Simulation summary

Q: What does HSE give for a neutral V_Ga center in Sc4Ru2NiGa [R-3m] (periodic cell with 32 atoms)?
A: The density of states N(E) averaged over approximately EF ± 0.4 eV is 0.409 states/eV per atom.

Q: What does HISS+SOC give for the (100) face of SrLaAgSe3 [P2_1/m] (film 7.6 angstroms in thickness)?
A: The ionisation energy is 5.6 eV.

Task: estimate the HSE result for a Cr_W center in W4Mo5 [I4/mmm] (1 out of 12).
Answer: energy of substitution 1.4 eV

Task: estimate the MACE-MPA-0 (machine-learned potential) result for Sn8Bi2AsP3 [Pm] (remark: doubtful: it relaxed to a cell whose proportions differ from the given one's by over 8%).
Answer: S-wave velocity of the polycrystalline material 1.490 km s⁻¹ and Debye temperature (elastic) 167.2 K

Q: What does LDA give for V12NiSi3 [Pmmm]?
A: The density of states N(E) averaged over approximately EF ± 0.4 eV is 1.196 states/eV per atom.

Task: estimate the MACE-MPA-0 (machine-learned potential) result for a neutral Sr_Ba center in Ba3SrAu4 [Im-3m] (32-atom host supercell, chemical potentials taken from the elemental phases).
Answer: formation energy -0.1 eV

Q: What does r2SCAN+D3(BJ)+SOC give for PtZnAg7 [Imm2]?
A: The theoretical energy gap is 0.0 eV.

Task: estimate the r²SCAN result for a neutral V_Ta center (site 2 of 2) in Ta3Ti2C5 [R-3m] (periodic cell with 40 atoms).
Answer: density of states N(E) averaged over approximately EF ± 0.4 eV 0.227 states/eV per atom

Task: estimate the GAM result for the (010) face of Ga2Ti2O7 [P2_1/c] (film 4.9 angstroms in thickness) (remark: doubtful: it includes the strain energy of another functional's geometry).
Answer: γ_surf 0.5 J/m²

Q: What does PET-OMAD-S (machine-learned potential) give for a neutral N_i center in Hf3GaN [Cmcm] (30-atom host supercell, chemical potentials taken from the elemental phases)?
A: The formation energy is -1.6 eV.

Task: estimate the HSE12 result for Mg substituting for Zn (site 2 of 2) in Y4Zn3Al [R-3m] (16.7% Mg).
Answer: density of states N(E) averaged over approximately EF ± 0.4 eV 0.515 states/eV per atom

Q: What does r²SCAN give for barium trisulfide [Aea2]?
A: The formation energy per atom is -1.3 eV atom⁻¹.

Task: estimate the LDA result for the (10-10) face of YAuO2 [P6_3/mmc] (film 6.1 angstroms in thickness) (remark: doubtful: it includes the strain energy of another functional's geometry).
Answer: γ_surf 1.0 J/m²

Q: What does HSE give for a neutral V_S center (site 1 of 4) in Cd3S2Te [Cm] (periodic cell with 36 atoms)?
A: The average outward movement of the atoms coordinating the defect site is -0.250 Å and the largest atomic shift in the host crystal is 0.666 Å.

Task: estimate the HSE06+D3(BJ) result for a 2D sheet of HfZrS2Se2 [C2/m] (2-layer-thick film).
Answer: conduction band minimum below the vacuum level 5.0 eV

Q: What does AM05 give for CrIr2Rh [P4/mmm]?
A: The density of states N(E) averaged over approximately EF ± 0.4 eV is 0.853 states/eV per atom, the spin polarization near EF is 37.51 % and the largest single-site spin moment (m_max) is 1.691 μ_B.